DFT results

AuCoMg2N in P4/mmm by DFT-r2SCAN -> real relative permittivity (n² − k²) at 633 nm -5.3, Im(ε) at 633 nm 20
InSb3 in P4/nmm by r2SCAN+rVV10 -> real relative permittivity (n² − k²) at 633 nm -6.9, Im(ε) at 633 nm 27
BCo2Ga2Y in P4/mmm by DFT-r2SCAN -> real relative permittivity (n² − k²) at 633 nm 3.6, Im(ε) at 633 nm 12
LaAu9Bi2 in R-3m by DFT-r2SCAN -> real relative permittivity (n² − k²) at 633 nm 0.82, Im(ε) at 633 nm 21
Cu4LaP2 in R-3m by DFT-r2SCAN -> real relative permittivity (n² − k²) at 633 nm 8.0, Im(ε) at 633 nm 20
Ge2KPt in Cmcm by DFT-r2SCAN -> real relative permittivity (n² − k²) at 633 nm -0.75, Im(ε) at 633 nm 12
HfN5Y4 in I4 by DFT-r2SCAN -> real relative permittivity (n² − k²) at 633 nm 2.4, Im(ε) at 633 nm 0.38
Co2HfIn in P4/mmm by DFT-r2SCAN -> real relative permittivity (n² − k²) at 633 nm 12, Im(ε) at 633 nm 22
Ti3AuIn2 in P4/mmm by DFT-r2SCAN -> real relative permittivity (n² − k²) at 633 nm 0.21, Im(ε) at 633 nm 16
Ga4Ir5Mg in P4/mmm by DFT-r2SCAN -> real relative permittivity (n² − k²) at 633 nm 1.1, Im(ε) at 633 nm 17
Mg8Pd2Pt in C2/m by DFT-r2SCAN -> real relative permittivity (n² − k²) at 633 nm -14, Im(ε) at 633 nm 11
AlB4Ta3 in Pmmm by DFT-r2SCAN -> real relative permittivity (n² − k²) at 633 nm 12, Im(ε) at 633 nm 23
HfCuGe2 in P4/nmm by DFT-r2SCAN -> real relative permittivity (n² − k²) at 633 nm 3.3, Im(ε) at 633 nm 22
Al2GaY in Cmcm by DFT-r2SCAN -> real relative permittivity (n² − k²) at 633 nm 3.8, Im(ε) at 633 nm 25
AgCaLaSi3 in Fmmm by DFT-r2SCAN -> real relative permittivity (n² − k²) at 633 nm 11, Im(ε) at 633 nm 13
Y2Pt3ZnGe4 in P-4m2 by DFT-r2SCAN -> real relative permittivity (n² − k²) at 633 nm 1.6, Im(ε) at 633 nm 13
BiZr2 in I4/mmm by DFT-r2SCAN -> real relative permittivity (n² − k²) at 633 nm -1.0, Im(ε) at 633 nm 15
GeLa2Pt7Rh in Amm2 by DFT-r2SCAN -> real relative permittivity (n² − k²) at 633 nm -6.8, Im(ε) at 633 nm 24
MoNbTiV in F-43m by DFT-r2SCAN -> real relative permittivity (n² − k²) at 633 nm 1.9, Im(ε) at 633 nm 20
SSbTi2 in R3m by DFT-r2SCAN -> real relative permittivity (n² − k²) at 633 nm 0.59, Im(ε) at 633 nm 22
HfSb in Cmcm by DFT-r2SCAN -> real relative permittivity (n² − k²) at 633 nm 8.0, Im(ε) at 633 nm 20
V2AuGa in P4/mmm by DFT-r2SCAN -> real relative permittivity (n² − k²) at 633 nm 11, Im(ε) at 633 nm 18
BaSr2Mg2 in P4/mbm by DFT-r2SCAN -> real relative permittivity (n² − k²) at 633 nm -5.7, Im(ε) at 633 nm 9.6